DFT results

| Compound | Space group | System | Method | Remark | Result |
|---|---|---|---|---|---|
| MnCo$_6$Al$_5$ | Cmmm, No. 65 | - | DFT (r2SCAN) | - | volume per atom 11.4 Å³/atom |
| SrAu$_2$O$_4$ | I4$_1$/a, No. 88 | (121)-oriented surface | band alignment in G0W0 (on r2SCAN's bands) | about 0.4 eV more on a face of like energy | ionisation potential of the most stable crystal face from one-shot GW 7.06 eV; electron affinity χ of the lowest-energy surface from G_0W_0 3.71 eV |
| Fe2P-type Pd$_2$Ge | - | (11-21)-oriented surface | DFT (r2SCAN) | - | specific surface energy 1.27 J/m2 |
| Mo$_3$Ni$_2$N | P4$_1$32, No. 213 | (211)-oriented surface, treated as non-magnetic | DFT (r2SCAN) | - | specific surface energy 2.90 J/m2 |
| Al3Hf16N12Br | P63/mmc | no spin | DFT (r2SCAN) | - | D$_{calc}$ 12.11 g/cc; crystal binding energy relative to isolated atoms 6.82 eV atom⁻¹; electronic density of states at the Fermi level N(E$_F$) 0.243 per eV per atom |
| Pd5B2 | C2/c | - | DFT (r2SCAN) | - | elongation of the Wulff shape 1.13; particle flatness (Wulff model) 1; fraction of the Wulff shape covered by the predominant {hkl} family 15.6 %; mean specific surface energy of the Wulff polyhedron 1.63 J/m2; formation energy of a 5 nm nanoparticle -0.105 eV atom⁻¹; sphericity of the equilibrium crystal shape 0.96 |
| CdAu$_2$GeTe$_2$Se$_2$ | C2, No. 5 | (101)-oriented surface | DFT (r2SCAN) | - | r2SCAN E$_{ads}$(H$_2$, molecular) -0.08 eV |
| HfTaN | P4/nmm | interstitial H | DFT (r2SCAN) | - | binding energy of an extra hydrogen atom to the host lattice 0.09 eV; volume occupied by a single inserted H atom 1.6 Å³; net cell magnetic moment change ΔM for one added H atom 0.00 μB |